{"compound": "amorphous SiO2 with 4.1 OH per nm²", "system": "band of the twist of CH2 bonded to C and Si (mixed with the rock of CH3 bonded to C; the lower in wavenumber of 2 such; one mode per cell) at the reacting site after the step O-H* + O-Si(nPr)Cl2* → (O)2Si(nPr)Cl* + HCl (earlier: Si(nPr)Cl3 binds at O-H and loses Cl as HCl), 1.5 nm² cell", "method": "rev-vdW-DF2", "remark": "not checked against measurements; one small patch, and a learned potential made the glass; the product may have lower forms", "absolute IR intensity A per cell (E-field perpendicular to the surface) [km/mol]": 0.7}
{"compound": "H–Si(100)(2×1) with one Si–H bond per dimer atom", "system": "band of the rock of CH3 bonded to Si (mixed with the antisymmetric Si-C stretch of CH3 bonded to Si; the 2nd highest in wavenumber of 3 such; 2 modes per cell) at the reacting site after the step Si-H* + SiMe3Cl → Si-SiMe3* + HCl, 1.2 nm² supercell", "method": "r2SCAN+rVV10", "remark": "not checked against measurements; the product may have lower forms", "absolute IR intensity A per cell (E-field perpendicular to the surface) [km/mol]": 0.3}